DFT results

According to DFT (LDA), the neutral point defect In_Ga (site 2 of 2) in InGa5As6 [P31m, trigonal] (relative to the pure elements, supercell of 36 atoms) (remark: doubtful: it includes the strain energy of another functional's geometry) has a formation energy E_f of 0.31 eV.
According to DFT-PBE, the (010) facet of Sc5InN6 [C2/m, monoclinic] (slab thickness = 9.7 Å) has a surface energy γ of 2.54 J/m2.
According to DFT-PBE, the neutral point defect V_Si in ordered Sn0.5Si0.5O2 [C2221, orthorhombic] (cell size N_atoms = 24) has a net magnetic moment of the simulation cell (spin only) of 3.999 Bohr magnetons.
At the HSEsol level, the (100) facet of Na4MgTe2Cl2 [I4/mmm, tetragonal] (slab thickness = 5.9 Å) shows an ionisation energy of 5.29 eV.
At the revPBE level, the (10-10) facet of zirconium(III) nitride [P63/mmc, hexagonal] (slab thickness = 11.0 Å) shows a density of states within about 0.2 eV of the Fermi energy of 0.364 states/eV per atom.
According to DFT-PBE, the (100) facet of TiNiSi2 [Pmmn, orthorhombic] (slab thickness = 3.8 Å) has a density of states within about 0.2 eV of the Fermi energy of 0.748 states/eV per atom.
At the PBE+D2 level, nickel ditelluride [C2/m, monoclinic] (biaxially strained by -0.75% in the (10-10) plane) shows a density of states within about 0.4 eV of the Fermi energy of 0.527 states/eV per atom.
According to MACE-MPA-0 (machine-learned potential), the (101) facet of L10 iron platinum [P4/mmm, tetragonal] (slab thickness = 10.9 Å) has a surface energy γ of 1.72 J/m2.